Computed values

tungsten tetrachloride oxide (WOCl4) (I4), +1% biaxial strain in the (001) plane, other dimensions held
functional: HSEsol
calculated minimum direct band gap: 2.979 eV